DFT results

Q: What does RPBE//rev-vdW-DF2 give for the reaction Si2H6* → SiH3SiH2* + H* on Si-terminated TaSi2(10-12) precovered with 11.8 Si per nm² (1.53 nm² cell) (remark: not checked against measurements)?
A: The ΔE_rxn (species adsorbed separately) is -1.30 eV.

Task: estimate the r2SCAN+rVV10 result for interstitial Au (Au_i) in AlSb (aluminum antimonide) (remark: this charge state isn't settled).
Answer: d_min(Au–Al), q = 0 2.61 angstrom

Q: What does r2SCAN+rVV10 give for the reaction O-H* + Ti(OMe)4 → O-Ti(OMe)3* + MeOH (first ligand exchange) on hydroxylated α-Al2O3(0001) (15.3 bridging OH nm⁻²) (slab area 1.37 nm² per cell) (remark: not checked against measurements)?
A: The ΔE_ads of the pre-reaction complex (negative when bound) is -1.43 eV, the reaction energy from separated reactants to separated products is -0.80 eV, the reaction energy from separated reactants to separated products at the most favorable site found is -1.17 eV, the ΔE_rxn from separated reactants to products still adsorbed on the surface is -1.62 eV and the E_des of the gas-phase product is 0.82 eV.

Q: What does RPBE//rev-vdW-DF2 give for SiH3 adsorbed on Ni/Si-terminated NiSi(111) precovered with 6.9 Cl per nm² (1.16 nm² cell) (remark: the same calculation in rev-vdW-DF2 missed its lab check on clean surfaces)?
A: The ΔE_form (ref. SiH4(g) and H2(g)) is 0.28 eV and the E_ads − E_ads(clean surface), positive if weaker is 0.81 eV.